We ran PBEsol on t-hafnium oxide (remark: doubtful: the k-points may have missed a band edge, or a crossing of bands) and found that its calculated bandgap energy is 4.65 eV. When HfO2 (phase not stated) is measured, the band gap is 5.8 eV.